First-principles data

[RPBE on r²SCAN geometries] diniobium nitride (No. 162), K diffusing by the vacancy mechanism, on the Nb sublattice, in a pair with one Nb vacancy (remark: not checked against measurements): solute-vacancy binding energy (positive if they attract) = 1.55 eV
[RPBE on r²SCAN geometries] intermetallic RuTi (No. 221), Li diffusing by the vacancy mechanism, on the Ti sublattice, in a pair with one Ti vacancy (remark: not checked against measurements; may not be converged with the cell's size): solute-vacancy binding energy (positive if they attract) = -0.42 eV
[PBEsol on r²SCAN geometries] Nb4N3 (I4/mmm), Pt migration by the vacancy mechanism, on Nb's site, paired with a vacancy of Nb (remark: not checked against measurements): solute-vacancy binding energy (positive if they attract) = 0.58 eV
[optB86b-vdW on r²SCAN geometries] intermetallic IrAl (No. 221), Sc diffusing by the vacancy mechanism, on the Ir sublattice, in a pair with one Ir vacancy (remark: not checked against measurements; may not be converged with the cell's size): solute-vacancy binding energy (positive if they attract) = 0.28 eV
[r2SCAN] intermetallic Ru2Al3 (No. 139), Sc diffusing by the vacancy mechanism, on the Ru sublattice, in a pair with one Ru vacancy (remark: not checked against measurements; a structure wasn't relaxed in its final electronic state): solute-vacancy binding energy (positive if they attract) = 0.43 eV
[r2SCAN] zirconium disilicide (No. 63), Pd diffusing by the vacancy mechanism, on Zr's site, paired with a Zr vacancy, axes c < a < b (remark: not checked against measurements): solute-vacancy binding energy (positive if they attract) = -0.15 eV
[RPBE on r²SCAN geometries] Ni2Al3 (P-3m1), Re migration by the vacancy mechanism, on Al's site, paired with a vacancy of Al (remark: not checked against measurements; the host rearranges differently round the pair and the lone vacancy; in the lowest pair an atom of Ni has filled the Al vacancy and left its own site empty): solute-vacancy binding energy (positive if they attract) = 0.29 eV
[optB86b-vdW on r²SCAN geometries] rhodium silicide (No. 62), K diffusing by the vacancy mechanism, Si-substitutional, in a pair with V_Si, axes chosen so that c > a > b (remark: not checked against measurements; the host rearranges differently round the pair and the lone vacancy): solute-vacancy binding energy (positive if they attract) = 1.55 eV
[RPBE on r²SCAN geometries] nickel monoaluminide (No. 221), K diffusing by the vacancy mechanism, on the Ni sublattice, in a pair with one Ni vacancy (remark: not checked against measurements; may not be converged with the cell's size): solute-vacancy binding energy (positive if they attract) = 0.26 eV
[r2SCAN] niobium carbide (No. 225), Sb diffusing by the vacancy mechanism, on the Nb sublattice, in a pair with one Nb vacancy (remark: not checked against measurements): solute-vacancy binding energy (positive if they attract) = 0.09 eV
[PBEsol on r²SCAN geometries] dititanium nitride (No. 136), In diffusing by the vacancy mechanism, on the Ti sublattice, in a pair with one Ti vacancy (remark: not checked against measurements; the host rearranges differently round the pair and the lone vacancy): solute-vacancy binding energy (positive if they attract) = 1.09 eV
[optB86b-vdW on r²SCAN geometries] titanium disilicide (No. 63), Re diffusing by the vacancy mechanism, substituting for Ti, with an Ti vacancy partner, cell setting a < c < b (remark: not checked against measurements): solute-vacancy binding energy (positive if they attract) = 0.32 eV
[optB86b-vdW on r²SCAN geometries] vanadium aluminum carbide (No. 194), Ag diffusing by the vacancy mechanism, on the Al sublattice, in a pair with one Al vacancy (remark: not checked against measurements): solute-vacancy binding energy (positive if they attract) = -0.07 eV
[optB86b-vdW on r²SCAN geometries] titanium silicon carbide (No. 194), Mg diffusing by the vacancy mechanism, on the Si sublattice, in a pair with one Si vacancy (remark: not checked against measurements): solute-vacancy binding energy (positive if they attract) = -0.04 eV
[optB86b-vdW on r²SCAN geometries] Ti2AlN (P63/mmc), Ag migration by the vacancy mechanism, on Al's site, paired with a vacancy of Al (remark: not checked against measurements): solute-vacancy binding energy (positive if they attract) = -0.04 eV
[RPBE on r²SCAN geometries] RuAl (Pm-3m), Hf migration by the vacancy mechanism, starting from Hf on Ru's site and a vacancy of Ru, whose lowest pair has Hf moved to Al's site (remark: not checked against measurements; the host rearranges differently round the pair and the lone vacancy): solute-vacancy binding energy (positive if they attract) = 0.43 eV